{"formula": "AlCo6Ge", "sg": "P4/mmm", "xc": "DFT-r2SCAN", "density [g/cm^3]": 8.32, "energy relative to competing phases [meV atom⁻¹]": 27, "cohesive energy [eV per atom]": 4.61, "density of states at the Fermi level [per eV per atom]": 0.39}
{"formula": "Co8NbHf3", "sg": "R3m", "xc": "DFT-r2SCAN", "density [g/cm^3]": 11.31, "energy relative to competing phases [meV atom⁻¹]": 46, "cohesive energy [eV per atom]": 5.48, "density of states at the Fermi level [per eV per atom]": 0.66}
{"formula": "Mo8CuPr4Li3O32", "sg": "C2", "xc": "r2SCANh", "remark": "4f levels left out", "calculated E_g (with SOC) [eV]": 1.88}
{"formula": "SnIr2TaZrSb", "sg": "P-4m2", "xc": "DFT-r2SCAN", "calculated band-gap energy [eV]": 0.82}
{"formula": "Rb3Sc3Po2Se4", "sg": "C2/m", "case": "neutral Se vacancy, Se-rich", "xc": "DFT-r2SCAN", "E_f [eV]": 4.43}
{"formula": "CsSbO3", "sg": "R-3", "xc": "derived from HSE06, and from the study of self-trapping (r2SCAN+rVV10, with the carrier's self-interaction removed)", "calculated energy gap minus the level depth of the self-trapped hole polaron [eV]": 1.62}
{"formula": "Cd2TeO5", "sg": "C2/c", "case": "neutral oxygen monovacancy, O-rich limit", "xc": "DFT-r2SCAN", "E_f [eV]": 1.90}
{"formula": "Ba4Mn3TiP8O28", "sg": "P1", "xc": "r2SCAN+U", "density [g/cm^3]": 4.16, "energy relative to competing phases [meV atom⁻¹]": 27}
{"formula": "RaMgSi", "sg": "P4/nmm", "xc": "DFT-r2SCAN", "cell volume per atom [Å³ per atom]": 30.0}
{"formula": "Cu4Bi2Sb2O4S5(001) surface", "sg": "I4/mmm", "xc": "r2SCAN+rVV10", "electron work function [eV]": 6.31}
{"formula": "VCr2O5(010) surface", "sg": "Cmcm", "xc": "DFT-r2SCAN", "surface energy σ [J m⁻²]": 1.23}
{"formula": "PdTeS(01-12) surface", "sg": "P3m1", "xc": "r2SCAN+rVV10", "remark": "perhaps lowered by a distortion", "surface energy σ [J m⁻²]": 0.56}
{"formula": "Ca2GeSe4", "sg": "Pnma", "case": "(100) surface, against: water", "xc": "band alignment (HSE06, as a correction to r2SCAN+rVV10)", "remark": "about 0.6 eV more on a face of like energy", "height of the HSE06 conduction band edge above the water reduction level at pH 7 [eV]": -0.16, "min(HER margin, OER margin) at pH = 7 (HSE06, most stable surface) [eV]": -0.16}
{"formula": "Bi6Rh2Ni(100) surface", "sg": "P2_1/c", "case": "NM calculation", "xc": "DFT-r2SCAN", "surface energy σ [J m⁻²]": 0.64}
{"formula": "SnIn3Te3I2", "sg": "P3m1", "xc": "r2SCAN+rVV10", "bulk elastic modulus [GPa]": 20}
{"formula": "KY(C2O4)2·4H2O", "sg": "I41/a", "xc": "derived from HSE06, and from the study of self-trapping (r2SCAN+rVV10, with the carrier's self-interaction removed), with any spin-orbit correction", "calculated bandgap with any SOC correction, minus the depth of the hole polaron level [eV]": 1.45}
{"formula": "InAg3Na12Cl16", "sg": "Im-3m", "xc": "r2SCAN+rVV10", "cell volume per atom [Å³ per atom]": 22.2}
{"formula": "TbNaS2", "sg": "Fd-3m", "xc": "DFT-r2SCAN", "density [g/cm^3]": 4.49, "energy relative to competing phases [meV atom⁻¹]": -145}
{"formula": "HfTe", "sg": "P4/nmm", "xc": "r2SCAN+rVV10", "magnetic moment [μB/atom]": 0.00}
{"formula": "Nb5CrAsTe7", "sg": "Pm", "xc": "DFT-r2SCAN", "cell volume per atom [Å³ per atom]": 25.4}
{"formula": "B1 MgO(100) surface", "xc": "r2SCAN+rVV10", "ionization energy [eV]": 5.46, "measured": "ionisation energy 6.7 eV (rock-salt, (100) face)"}
{"formula": "TcMoTi", "sg": "Cmmm", "xc": "DFT-r2SCAN", "bulk elastic modulus [GPa]": 233}
{"formula": "ScHgAgCaO4", "sg": "P2/m", "case": "sodium-on-calcium substitution", "xc": "r2SCAN, against HSE06's band edges", "dopant acceptor ionisation energy from the valence-band edge [eV]": 0.53, "min(E_T − E_V, E_C − E_T) for the deepest defect level [eV]": 0.53}
{"formula": "SrB2S4", "sg": "P2_1/c", "xc": "DFT-HSE06", "calculated band-gap energy [eV]": 3.82}
{"formula": "NbTaBC", "sg": "Cmcm", "xc": "DFT-r2SCAN", "bulk elastic modulus [GPa]": 288}
{"formula": "Zr11Hf24Bi2Ge11O96", "sg": "Imm2", "xc": "DFT-r2SCAN", "calculated band-gap energy [eV]": 1.38}
{"formula": "CuF3", "sg": "R-3c", "xc": "DFT-r2SCAN", "magnetic moment [μB/atom]": 0.00}
{"formula": "PbCaTe2", "sg": "R-3m", "xc": "r2SCAN+rVV10", "formation energy per atom [eV per atom]": -1.18}
{"formula": "Zr32N43", "sg": "C2/m", "xc": "DFT-r2SCAN", "bulk elastic modulus [GPa]": 184}
{"formula": "ScNdCs2Te4", "sg": "Pmma", "xc": "DFT-r2SCAN", "cell volume per atom [Å³ per atom]": 39.2}
{"formula": "AlGa7P8", "sg": "F-43m", "xc": "r2SCAN+rVV10", "density [g/cm^3]": 3.93, "energy relative to competing phases [meV atom⁻¹]": 2, "cohesive energy [eV per atom]": 3.87}
{"formula": "calcium ferrite-type Al2CaO4", "xc": "TASK", "calculated TASK lowest direct band gap minus fundamental band gap [eV]": 0.00}